Simulation summary

When Ga4PAsSb2 (Pmm2) (-1.5% uniaxial strain along [010]) is calculated with PBEsol, the elastic strain energy is 1.424 meV atom⁻¹ and the uniaxial stress (+ tensile, − compressive) is -1.323 GPa. We ran LDA on tetragonal scheelite BiVO4 (I41/a) (+2% uniaxial strain along [001]) and found that its elastic strain energy is 1.936 meV atom⁻¹ and its uniaxial stress (+ tensile, − compressive) is 2.461 GPa.